| formula | space group | method | result |
|---|---|---|---|
| Mg-Rh-Sn compound MgRhSn | P-62m | r²SCAN | unscreened Drude plasma energy 4.51 eV; minimum unscreened plasma energy over polarizations 4.24 eV; lowest bulk plasmon energy 16.18 eV; −Re(ε)/Im(ε) at a wavelength of 633 nm 0.42; solar absorptance α_s (opaque) 40 %; light transmittance τ_v of a 10 nm layer 36 % |
| AuSiF6 | P-1 | r²SCAN | EFG tensor eigenvalue V_zz for Si -4.41 ×10²¹ V/m²; asymmetry parameter η of the Si EFG tensor 0.03 |